Computed values

Task: estimate the LAK on r2SCAN geometries result for an O atom (bonded to 2 In and 1 Ga at 1.81 to 2.07 Å) in low-density a-InGaZnO₄ (ρ = 5.24 g/cm³) (defect-free, melt-quenched sample 4) (remark: such values missed their lab check; a learned potential made the glass).
Answer: C_Q (e²qQ/h) of ¹⁷O 4.80 MHz

Q: What does r2SCAN+rVV10 give for P42/nmc Hf₀.₅Zr₀.₅O₂ containing 6.25 cation% Y, compensating O vacancies on 1.56% and further uncompensated O vacancies on 1.56% of the O sites (zero pressure, one Hf₁₅Zr₁₅Y₂O₆₂ SQS)?
A: The Y effective coordination number is 7.7, the mean bond length at Y sites is 2.316 Å, the Hf effective coordination number is 6.6, the mean bond length at Hf sites is 2.136 Å, the Zr effective coordination number is 6.7 and the mean bond length at Zr sites is 2.162 Å.

Q: What does B2GP-PLYP-D3(BJ)//ωB97X-D3(BJ) give for the gas-phase dissociative ionization e⁻ + LaMeCl2 → LaCl2 + CH3⁺ + 2 e⁻ (remark: not checked against measurements)?
A: The thermochemical threshold at 0 K is 12.43 eV.

Q: What does r²SCAN give for Cl replacing Cu (ClCu) in Cu₃Al [#59] (the 2b Cu site, with the a axis shorter than b) (remark: not checked against measurements)?
A: The formation energy relative to the most stable Cl site in the extreme Cu-rich limit, where a native defect has zero formation energy is 0.57 eV, the formation energy relative to the most stable Cl site in the extreme Al-rich limit, where a native defect has zero formation energy is 0.00 eV and the formation energy relative to the most stable Cl site, at the midpoint of the chemical potential range is 0.20 eV.

Task: estimate the PBEsol ΔSCF on r2SCAN+rVV10 geometries result for a surface Hf atom (bonded to 6 O, and to O of the adsorbate; 1.8 Å below the adsorbate-free surface's top heavy atom; one of 2 alike) beside reacted acetylacetone (enol) (split into C5H7O2 (on Hf) and H (on O)) on hydroxylated m-HfO₂(-111) with terminal and bridging OH coverages of 2.3 and 2.3 nm⁻² (adsorbed at an areal density of 0.76/nm²) (remark: its lab check passed, but had no case like this; other products may be lower; less sure for a transition metal in a compound).
Answer: Hf 4f7/2 CLS relative to the substrate component 0.12 eV

Task: estimate the transition-state theory on optB88-vdW//r2SCAN+rVV10 result for tricarbonyl(1,3-cyclohexadiene)ruthenium adsorbed on a full inhibitor layer of acetic acid (bound by AcOH + OH* → C2H3O2* + H2O; 3.4 per nm²) on amorphous SiO2 with 4.1 OH per nm² (1.45 nm² cell, gas at 10 Pa) (remark: not checked against measurements; one patch of a glass that a learned potential made; the slab has a lower form; with estimated vibrations).
Answer: log10(θ) at adsorption-desorption equilibrium for the intact molecule, 250 °C, reactions ignored -6.0

Q: What does RPBE//r2SCAN+rVV10 give for the reaction RuO4 → RuO3* + O* (dissociative adsorption) on Pt(111) clean surface (1.07 nm² surface cell) (remark: not checked against measurements; its electronic state is in doubt)?
A: The E(product) − E(separated reactants) is -0.08 eV and the energy of the product at the best site found, relative to the separated reactants is -0.41 eV.

Q: What does B2GP-PLYP-D3(BJ)//ωB97X-D3(BJ) give for the gas-phase dissociative ionization e⁻ + YH(OMe)2 → YH(OMe)⁺ + OCH3 + 2 e⁻ (remark: not checked against measurements)?
A: The thermochemical threshold at 0 K is 10.69 eV.